When AlScLa2O6 (P4/mmm, #123) is calculated with mBJ, the calculated band gap is 3.4 eV. When B20 CoSi (P213) is calculated with r2SCAN meta-GGA, the average volume per atom is 11 Å³/atom. We ran r2SCAN meta-GGA on AlIn2P2As (P3m1, #156) and found that its electron effective mass is 0.10 m_e. When W3GeSi5 (Cm) is calculated with PET-OMat-S (machine-learned potential), the Voigt–Reuss–Hill shear modulus is 151.4 GPa, the Hill-averaged Young's modulus is 365.2 GPa, the ν (Hill average) is 0.206, the longitudinal wave velocity of the polycrystalline aggregate is 6.358 km s⁻¹, the aggregate shear-wave velocity VS is 3.870 km s⁻¹ and the Debye temperature ΘD from the average sound velocity is 528.7 K.